{"formula": "ThZr2Pd", "sg": "No. 63", "xc": "r²SCAN", "modulus of rigidity [GPa]": 26, "Young's modulus E [GPa]": 72}
{"formula": "Nd3Ni2TaO9", "sg": "P21/c", "xc": "r2SCAN+U", "mean atomic volume [Å3/atom]": 12}
{"formula": "PdF2-type cobaltous fluoride", "case": "temperature: 300", "xc": "Boltzmann equation in the hybrid HSE06", "remark": "without scattering by spins", "average lattice thermal conductivity at 300 K from the Boltzmann transport equation (HSE06) [W/m-K]": 5.24, "lattice thermal conductivity along the least conductive direction at 300 K (BTE, HSE06) [W/m-K]": 5.24, "max/min LTC anisotropy at 300 K (DFT-HSE06 + BTE)": 1.00}
{"formula": "LiCu2Sn", "sg": "No. 225", "case": "(221) face", "xc": "r²SCAN", "E_surf [J/m^2]": 0.9}
{"formula": "NaCoGeO4", "sg": "No. 10", "xc": "r²SCAN", "density [g/cm3]": 4.71, "energy relative to competing phases [meV per atom]": 32, "cohesive energy [eV atom⁻¹]": 4.70}
{"formula": "BaCu14O8", "sg": "No. 50", "xc": "Boltzmann equation in r2SCAN+U", "coherence fraction κ_C/κ_L at 300 K (r2SCAN+U, BTE) [%]": 29.81, "lattice thermal conductivity anisotropy κ_max/κ_min at 300 K (r2SCAN+U, BTE)": 2.15, "r2SCAN+U BTE phonon thermal conductivity κ_ph in the direction of poorest heat conduction at 300 K [W/m-K]": 0.65, "mean relative phonon linewidth at 300 K (BTE, r2SCAN+U) [%]": 4.10, "average lattice thermal conductivity at 300 K (r2SCAN+U) [W/m-K]": 1.11}
{"formula": "Al2CS", "sg": "No. 164", "case": "temperature: 300, mass of: C, mass: 32.0", "xc": "Boltzmann equation in r2SCAN+rVV10, with C's mass set to 32", "directionally averaged κ_L at 300 K from the r2SCAN phonon BTE with one element's mass altered [W/m-K]": 59.23, "phonon thermal conductivity κ_ph in the highest-κ direction at 300 K, from the Boltzmann equation with r2SCAN and a modified mass for one element [W/m-K]": 87.15, "lowest directional κ_L at 300 K (r2SCAN, phonon BTE, mass of one element altered) [W/m-K]": 3.40, "ratio of maximum to minimum directional lattice thermal conductivity at 300 K from the Boltzmann transport equation with r2SCAN and an altered atomic mass for one element": 25.63, "κ_lat (avg., isotopically pure, 300 K, r2SCAN-BTE, mass of one element modified) [W/m-K]": 59.88, "average phonon linewidth-to-frequency ratio at 300 K from the r2SCAN Boltzmann transport equation with the mass of one element modified [%]": 0.47}
{"formula": "InNb6N3", "sg": "No. 194", "case": "spin-orbit: if heavy", "xc": "anisotropic Eliashberg theory in r2SCAN", "anisotropic Eliashberg T_c (r2SCAN, with any spin-orbit correction) [K]": 10.4}
{"formula": "GdTiMoO6", "sg": "No. 19", "xc": "r2SCAN+U", "remark": "the magnetic order is undecided", "total magnetic moment per atom [Bohr magnetons per atom]": 0.0}
{"formula": "ThPtSb3", "sg": "No. 57", "case": "(100) face", "xc": "r²SCAN", "E_surf [J/m^2]": 0.7}
{"formula": "iron(IV) fluoride (FeF4)", "sg": "No. 15", "case": "temperature: 300", "xc": "Boltzmann equation in the hybrid HSE06", "remark": "without scattering by spins", "average lattice thermal conductivity at 300 K from the Boltzmann transport equation (HSE06) [W/m-K]": 1.11, "lattice thermal conductivity along the least conductive direction at 300 K (BTE, HSE06) [W/m-K]": 0.58, "max/min LTC anisotropy at 300 K (DFT-HSE06 + BTE)": 2.37}
{"formula": "ZrTaC2", "sg": "No. 129", "xc": "r²SCAN", "density [g/cm3]": 10.24, "energy relative to competing phases [meV per atom]": 49, "cohesive energy [eV atom⁻¹]": 8.07, "DOS at the Fermi level [per eV per atom]": 0.21}
{"formula": "lithium indate (LiInO2)", "sg": "No. 141", "xc": "r²SCAN", "bulk elastic modulus [GPa]": 108}
{"formula": "MgPdO3", "sg": "No. 163", "xc": "r2SCAN+rVV10", "formation enthalpy [eV atom⁻¹]": -1.5}
{"formula": "distrontium silicate (Sr2SiO4)", "sg": "No. 15", "xc": "r²SCAN", "modulus of rigidity [GPa]": 45, "Young's modulus E [GPa]": 116}
{"formula": "rubidium copper trifluoride (RbCuF3)", "sg": "No. 140", "xc": "r²SCAN", "calculated band gap [eV]": 1.5}